[r²SCAN] VMnCoIr5 (space group P4/mmm): theoretical E_gap = 0.00 eV
[G0W0 with spin-orbit coupling] tetragonal Al1 O4 Sb1 (space group I4₁md, No. 109): theoretical E_gap = 4.42 eV
[HSE06+D3] trigonal Ge1 Sc1 Se1 (space group P3̄m1, No. 164): theoretical E_gap = 0.00 eV
[the study of doping limits (r²SCAN, against HSE06's band edges)] hexagonal Li1 Nb1 O2 (space group P6₃/mmc, No. 194): n-type Fermi-level limit below E_C = 0.44 eV, p-type dopability limit above the valence band edge = -0.91 eV
[r²SCAN] (102)-oriented tetragonal Al1 As4 In3 surface (space group I4̄2m, No. 121): γ_surf = 0.64 J m-2
[r²SCAN+rVV10] Ba4As2Te (space group Cc), neutral Te vacancy: net magnetic moment of the vacancy supercell relative to the pristine supercell = 0.00 Bohr magnetons
[r²SCAN+rVV10] tetragonal I2 Na2 Sr1 Te1 (space group P4/nmm, No. 129): electron effective mass for density of states calculations = 0.69 m_e, valence-band DOS effective mass = 1.60 m_e, smallest vertical gap to the next band up among states near the conduction band edge = 0.72 eV, electron effective mass in the lightest direction = 0.26 m_e, absolute CBM offset between spin channels = 0.00 eV, energy separation to the next conduction band at the CBM = 0.73 eV
[r²SCAN] MnGe2O6 (space group P42/mnm), (100) surface: γ_surf = 1.26 J m-2
[HSE06] monoclinic Cs2 Se2 Sn1 Te1 (space group C2/m, No. 12): theoretical E_gap = 2.32 eV
[RPBE] tetragonal N5 Ti4 (space group I4/m, No. 87), slab: large (remark: +0.34 eV on another face): RPBE adsorption energy of H relative to that of Cl = -0.03 eV
[r²SCAN] rhombohedral Ga3 Ir8 Li3 Sn5 Ta8 (space group R3m, No. 160): incompressibility = 195 GPa
[r²SCAN+rVV10] orthorhombic As1 Te2 Zn3 (space group Pbca, No. 61): net magnetic moment μ = 0.00 μB/atom
[r²SCAN] LuTi5Pt5AuGe6 (space group Pmm2): net magnetic moment μ = 0.00 μB/atom
[r²SCAN+rVV10] rhombohedral Be1 Po1 Te3 Zn3 (space group R3m, No. 160): cell volume per atom = 27.4 Å³/atom
[r²SCAN] HfPt6Sn (space group R-3m): crystal density = 18.79 g/cm^3, E_hull (compound itself excluded from the hull) = 7 meV per atom, cohesion energy = 6.24 eV/atom, total density of states (TDOS) at E_F = 0.22 per eV per atom
[r²SCAN+rVV10] monoclinic Al1 Ga1 Ir2 Te8 (space group P2/m, No. 10): formation energy = -0.29 eV/atom
[r²SCAN+rVV10] tetragonal GeS2 (space group I-42d), (100) surface: γ_surf = 0.69 J m-2
[r²SCAN] tetragonal Fe5 Ni3 (space group P4/mmm, No. 123): cell volume per atom = 11.3 Å³/atom
[HSE06] Mg4ZnO5 (space group I4/m): theoretical E_g^dir = 5.73 eV, crystal density = 4.30 g/cm^3, E_hull (compound itself excluded from the hull) = 23 meV per atom
[r²SCAN+rVV10] LiCdAlTe3 (space group C2221): formation energy = -0.72 eV/atom
[r²SCAN] orthorhombic O1 Sn2 (space group Ibam, No. 72): net magnetic moment μ = 0.00 μB/atom
[r²SCAN] Sr3Ge2Sb4 (space group P21/c): r2SCAN electronic dielectric constant = 11.63
[HSE06] monoclinic Be2 C1 N4 Si3 (space group P2₁, No. 4): theoretical E_g^dir = 5.16 eV, crystal density = 3.25 g/cm^3, E_hull (compound itself excluded from the hull) = 34 meV per atom
[HSE06] trigonal O6 Ti1 Zr2 (space group P321, No. 150): theoretical E_gap = 4.92 eV
[HSE06 with spin-orbit coupling] orthorhombic Bi2 S3 (space group Fddd, No. 70): HSE06 direct–fundamental gap difference including SOC = 0.11 eV, HSE06 band gap reduction due to spin-orbit coupling = 0.51 eV
[r²SCAN] PbBe4HfO7 (space group P63mc): cell volume per atom = 9.4 Å³/atom
[r²SCAN] (010)-oriented orthorhombic Ge1 Sb1 Sm2 surface (space group Cmcm, No. 63): vacuum work function = 4.26 eV
[r²SCAN+rVV10] (015)-oriented orthorhombic As3 In1 Mg1 Sn1 surface (space group Imm2, No. 44): γ_surf = 0.75 J m-2
[r²SCAN] orthorhombic Nb1 Ni1 P1 (space group Pnma, No. 62): crystal density = 7.86 g/cm^3, E_hull (compound itself excluded from the hull) = -28 meV per atom, cohesion energy = 5.74 eV/atom, total density of states (TDOS) at E_F = 0.17 per eV per atom
[r²SCAN] (101̄1)-oriented rhombohedral Cu1 Pt2 Sn4 surface (space group R3̄m, No. 166): vacuum work function = 4.51 eV
[HSE06] triclinic Cu1 F8 Nb1 (space group P1̄, No. 2): theoretical E_g^dir = 3.89 eV, theoretical E_g^SOC = 3.84 eV
[r²SCAN] Sm(CN2)Cl (space group P21/m) (remark: 4f moments left out): net magnetic moment μ = 0.00 μB/atom